First-principles data

Formula, Symmetry, System, Functional, Formation energy [eV/atom], measured
Cu2MnHfS4, "Pna2_1, No. 33", -, r2SCAN+rVV10, -1.03, -
Hf2O3Se, Pnma, -, r2SCAN+rVV10, -3.21, -
Li4Hg2O3, P4/mmm, -, DFT (r2SCAN), -1.45, -
Cd4Zn7CoMo12O48, "P1, No. 1", -, r2SCAN+U, -1.78, -
Sr3AuPO2, "Pmm2, No. 25", -, DFT (r2SCAN), -1.92, -
Fe4Mo3O14, "P4_2/mcm, No. 132", -, r2SCAN+U, -1.77, -
Sc2O3, "R-3c, No. 167", -, r2SCAN+rVV10, -3.88, "Sc2O3 (cubic, Ia-3): formation enthalpy -1908 kJ/mol (298 K)"
AgZnBSe3, Cc, -, r2SCAN+rVV10, -0.35, -
Bi2RuO5(O2), "P-1, No. 2", -, r2SCAN+rVV10, -0.96, -
beta-TeO3, -, -, r2SCANh, -0.92, formation enthalpy -83.6 kcal/mol
Ti5Si2O, "C2/m, No. 12", -, DFT (r2SCAN), -1.22, -
BeGa2SiN4, "Pc, No. 7", -, DFT (r2SCAN), -1.00, -
Fe8NH, "P4/mmm, No. 123", -, DFT (r2SCAN), -0.03, -
hexagonal diamond Sn, P63/mmc, no spin, DFT (r2SCAN), 0.02, "Sn (grey, Fd-3m): formation enthalpy -2.1 kJ/mol (298 K)"
Cu2O3, "Fdd2, No. 43", -, SCAN, -0.58, -
YScAl2O6, "Pmn2_1, No. 31", -, DFT (r2SCAN), -3.59, -
ZrTa2Zn, "P4mm, No. 99", -, DFT (r2SCAN), -0.14, -
Ti2Ni4P3, Pm, -, r2SCAN+rVV10, -0.94, -
In2AlAsP2, "C2, No. 5", -, r2SCAN+rVV10, -0.45, -
RbNaCoMnSe3, "C2/m, No. 12", -, DFT (r2SCAN), -0.96, -
Hf3O4, "C2/c, No. 15", -, DFT (r2SCAN), -3.17, -
TeS2, "P3_1, No. 144", without spin polarization, r2SCAN+rVV10, 0.07, -
TiTaBi2, "P-1, No. 2", -, r2SCAN+rVV10, -0.12, -
RuTeSe5, "P-1, No. 2", without spin polarization, r2SCAN+rVV10, -0.08, -